[DFT-LDA] YRu3AlSn (space group P6/mmm): density of states within about 0.4 eV of the Fermi level = 1.119 states/eV per atom, energy relative to the P-6m2 order = 0.031 meV/atom
[rMS-RPBEl] SrMg5Sn2O (space group Cm): density of states within about 0.2 eV of the Fermi level = 0.304 states/eV per atom
[PET-OMat-S (machine-learned potential)] TaRuW2Mo2 (space group I4/mmm): bulk modulus = 251 GPa
[r2SCAN meta-GGA] NbRu7 (space group Fm-3m): calculated band gap = 0.00 eV
[HSE06+BSE] silicon(IV) selenide (space group I4/mcm): binding energy of the lowest direct exciton = 0.680 eV
[r2SCAN meta-GGA] Sr4Ru2CoNiSi4 (space group P1): volume = 24.2 Å³/atom
[BLYP] MgSn3N4 (space group Pm-3m): Poisson's ratio (Hill average) = 0.241, longitudinal speed of sound in a polycrystal = 6.001 km/s, transverse speed of sound in a polycrystal = 3.507 km/s, elastic Debye temperature = 483.9 K
[DFT (PBEsol)] Hf2FeCoNi2GaAl (space group Pmm2): density of states within about 0.2 eV of the Fermi level = 0.689 states/eV per atom, spin polarisation near the Fermi level = 12.91 %, largest spin moment on one atom = 0.751 μB
[SCAN+rVV10] As2O2Te (space group I4/mmm): density of states within about 0.2 eV of the Fermi level = 0.128 states/eV per atom
[r²SCAN+SOC] LaLu5IrS2 (space group Amm2): density of states within about 0.2 eV of the Fermi level = 0.810 states/eV per atom
[r2SCAN meta-GGA] Ga4AlAs3Sb2 (space group Imm2): calculated smallest direct gap = 0.608 eV
[HSE12s] ScLiAlSn (space group Pmmm), on the lattice of ScAgAlSn: calculated band gap = 0.00 eV
[r2SCAN meta-GGA] Au5AgP (space group P4/mmm): density of states within about 0.2 eV of the Fermi level = 0.308 states/eV per atom
[PET-OMat-S (machine-learned potential)] V4Mo3Co (space group P4/mmm): elastic constant C44 = 39.99 GPa, Poisson's ratio (Hill average) = 0.373, longitudinal speed of sound in a polycrystal = 5.911 km/s, transverse speed of sound in a polycrystal = 2.663 km/s, elastic Debye temperature = 371.6 K
[DFT (PBEsol)] Sr2PtO4 (space group Cmmm) (remark: doubtful): static dielectric constant = 10.8
[HSEsol] Gd3S2F4 (space group I4/mmm), +3% uniaxial strain along [001], other dimensions held: calculated band gap = 0.00 eV